Simulation summary

Q: What does DFT-LDA give for Hf2ZrGa3Al6 in Fmmm (remark: doubtful: it includes the strain energy of another functional's geometry)?
A: The mixing enthalpy with respect to I4/mmm HfGaAl₂ and I4/mmm ZrGaAl₂ is 0.205 meV/atom.